First-principles data

compound	case	method	remark	result
the reaction cyclo[C(CC)CHCHC(CH)CHCH]* → cyclo[C(C)CHCHC(CC)CHCH]* + H* on Ru(0001)	-	optB88-vdW//rev-vdW-DF2	not checked against measurements	ΔE of reaction with adsorbates at infinite separation -0.14 eV
H-transfer step from adsorbed CH3C(O)CHC(CH2)O to the Mo(321) surface, CH3C(O)CHC(CH2)O* → CH2C(O)CHC(CH2)O* + H*	-	RPBE//rev-vdW-DF2	not checked against measurements	ΔE of reaction with adsorbates at infinite separation -0.20 eV
a-SiO2 slab with 4.1 surface OH per nm²	reaction O-H* + Mo(NtBu)2(NMe2)2 → O-Mo(NtBu)2(NMe2)* + HNMe2 (Mo(NtBu)2(NMe2)2 = bis(tert-butylimido)bis(dimethylamido)molybdenum), 1.45 nm² cell	ωB97M-V//r²SCAN+rVV10	not checked against measurements; one patch of a glass that a learned potential made; the slab has a lower form	reaction energy from the separated reactants to the adsorbed products -2.28 eV; reaction energy between isolated reactants and isolated products -1.53 eV; gaseous product desorption energy 0.75 eV